First-principles data

## cubic Ba2 Nb1 Ni1 O6 in Fm-3m
r2SCAN+U results
volume: 13 Å³ per atom

## ZrTiPt6 in P4/mmm
r2SCAN results
interband ε2 (3 eV): 32
interband ε2 (5 eV): 9.1

## monoclinic manganic fluoride (MnF3) in P21/c
r2SCAN+U shifted to the HSE06 gap results
onset of direct absorption at 1 per μm: 2.79 eV
computed onset above band gap: 0.14 eV
onset of direct absorption at 10 per μm: 2.93 eV
direct absorption at 589 nm: 0.00 per μm
efficiency of an ideal solar cell 0.5 μm thick by direct absorption: 6.8 %

## rhombohedral Co1 Rh2 Sc4 in R-3m
r2SCAN results
states at the Fermi level per eV per atom of its element (Sc 3d): 0.58
states at the Fermi level per eV per atom of its element (Co 3d): 0.44
states at the Fermi level per eV per atom of its element (Rh 4d): 0.13

## Cs2NaIrF6 in R-3m
r2SCAN with spin–orbit coupling results
valence spin splitting: 0.00 meV
valence spin splitting coefficient α: 0.00 eV Å
conduction spin splitting: 0.00 meV
conduction spin splitting coefficient α: 0.00 eV Å

## rhombohedral Cl8 Cs1 Ga2 K1 in R-3
r2SCAN+rVV10 results
nearest neighbours (Ga–Cl): 2.18 Å
nearest neighbours (K–Cl): 3.13 Å
nearest neighbours (Cs–Cl): 3.57 Å

## monoclinic Cu1 Rh1 Te4 in P2/m
r2SCAN+rVV10 results
mean Bader charge (Cu): 0.19 e
mean Bader charge (Rh): -0.17 e
mean Bader charge (Te): 0.00 e

## monoclinic Ga2 Mg2 Pd1 in C2/m
r2SCAN results
elastic constant (C46): 5.8 GPa

## tetragonal niobium diboride (NbB2) in I41/amd
r2SCAN results
shear modulus: 212 GPa
Young's modulus: 514 GPa
Poisson ratio: 0.21
density: 6.88 g/cm³
hydrostatic bulk modulus: 300 GPa
universal anisotropy index: 0.08
experiment: NbB2 (P6/mmm): density = 6.9 g/cm³; NbB2 (ε, AlB2 type, P6/mmm): Young's modulus = 637 GPa

## tetragonal Ni6 Pd1 Pt1 in P4/mmm
r2SCAN results
elastic constant (C11): 284 GPa
elastic constant (C12): 166 GPa
elastic constant (C13): 166 GPa
elastic constant (C33): 285 GPa
elastic constant (C44): 110 GPa
elastic constant (C66): 112 GPa

## orthorhombic Al1 Rh2 Zr2 in Immm
r2SCAN results
bulk modulus: 162 GPa

## I-copper tungsten sulfide in I-42m
r2SCAN+rVV10 results
hole mass (in the ab plane): 1.1 m_e
hole mass (along c): 1.7 m_e

## orthorhombic Pt1 S1 Sc2 in Cmcm
r2SCAN results
nearest neighbours (Sc–S): 2.63 Å
nearest neighbours (Sc–Pt): 2.67 Å

## monoclinic Ag1 La4 S1 Se2 in P2/m
r2SCAN+rVV10 results
unscreened plasma energy of free electrons: 2.63 eV
least unscreened plasma energy over polarisations: 2.39 eV
lowest plasmon: 2.19 eV
width of clear window above plasmon: 0.00 eV
plasmonic quality −ε1/ε2 at 633 nm: 0.81
sunlight absorbed by an opaque piece: 51 %

## triclinic C15H9N3O2 in P-1
r2SCAN+rVV10 results
elastic constant (C45): -2.1 GPa
elastic constant (C46): -3.0 GPa
elastic constant (C56): 0.9 GPa

## tetragonal Hf1 Pd1 Pt2 in P4/mmm
r2SCAN results
electrons per atom (filled shells, Hf 5d): 2.8
band centre from the Fermi level (filled shells, Hf 5d): -4.60 eV
electrons per atom (filled shells, Pd 4d): 9.2
band centre from the Fermi level (filled shells, Pd 4d): -4.24 eV
electrons per atom (filled shells, Pt 5d): 9.0
band centre from the Fermi level (filled shells, Pt 5d): -4.45 eV

## Y2CuAl7 in P4mm
r2SCAN results
electrons per atom (filled shells, Y 4d): 2.2
band centre from the Fermi level (filled shells, Y 4d): -2.54 eV
electrons per atom (filled shells, Cu 3d): 9.7
band centre from the Fermi level (filled shells, Cu 3d): -4.23 eV
electrons per atom (filled shells, Al 3p): 2.3
band centre from the Fermi level (filled shells, Al 3p): -3.78 eV

## tetragonal Ge1 Nb4 Zn1 in P4/mcc
r2SCAN results
electrons per atom (filled shells, Ge 4p): 2.9
band centre from the Fermi level (filled shells, Ge 4p): -3.83 eV

## orthorhombic N1 Ta3 Zn1 in Cmcm
r2SCAN results
elastic constant (C44): 118 GPa
elastic constant (C55): 122 GPa
elastic constant (C66): 176 GPa

## orthorhombic Hf1 Nb2 Ta4 in Ama2
r2SCAN results
permittivity at 633 nm (ε1): -9.6
permittivity at 633 nm (ε2): 29

## Mg5IrAg in P4/mmm
r2SCAN results
colour CIELAB (L*): 84
colour CIELAB (a*): 4
colour CIELAB (b*): 6
colour CIELAB (C*): 7

## hexagonal Al3 Ba5 Ga2 Sn1 in P-6m2
r2SCAN results
resistivity times mean free path along worst axis: 85.7 ×10⁻¹⁶ Ω m²

## tetragonal As2 Pd2 Sr1 in I4/mmm
r2SCAN results
resistivity times mean free path along worst axis: 17.5 ×10⁻¹⁶ Ω m²

## monoclinic Ca1 Ge1 O5 Pd1 in C2/c
r2SCAN results
electron density of states mass: 1.2 m_e
effective density of conduction states at 300 K: 3.2e+19 per cm³
distance to the next conduction band: 0.35 eV
hole mass: 2.2 m_e
hole density of states mass: 6.1 m_e
effective density of valence states at 300 K: 3.8e+20 per cm³